DFT results

initially bare monoclinic HfO2(-111), then modified (O replaced by 2 Br: 0.8 per nm²), recoil ejection of Br from the surface, one trajectory with 5.881 eV imparted along the outward normal to Br lying 0.20 Å below the uppermost atom and held to the surface by 2 Br-Hf bonds, 1.31 nm² surface cell at 0 K
functional: r2SCAN molecular dynamics
remark: the fragment may still share charge with the slab where its flight was stopped
local magnetic moment in the atomic spheres of the Br at 14.98 fs: 0.00 μB
local magnetic moment in the atomic spheres of the Br at 30.81 fs: 0.00 μB
local magnetic moment in the atomic spheres of the Br at 45.37 fs: 0.00 μB
local magnetic moment in the atomic spheres of the Br at 63.37 fs: 0.00 μB
local magnetic moment in the atomic spheres of the Br at 84.37 fs: 0.00 μB
local magnetic moment in the atomic spheres of the Br at 105.37 fs: 0.00 μB

(100) face of silicon, 2×1 reconstructed and covered with one hydrogen per dimer atom, after 1.7 hydrogen atoms per square nanometer are swapped for bromine, recoil ejection of Br from the surface, single recoil event of 4.947 eV, outermost Br knocked outward at 0° to the surface normal, 1 Br-Si bond to the substrate, 1.18 nm² supercell at 0 K
functional: r2SCAN molecular dynamics
local magnetic moment in the atomic spheres of the Br at 16.19 fs: 0.00 μB
local magnetic moment in the atomic spheres of the Br at 33.79 fs: 0.00 μB
local magnetic moment in the atomic spheres of the Br at 53.59 fs: 0.00 μB
local magnetic moment in the atomic spheres of the Br at 77.79 fs: 0.00 μB
local magnetic moment in the atomic spheres of the Br at 110.79 fs: 0.42 μB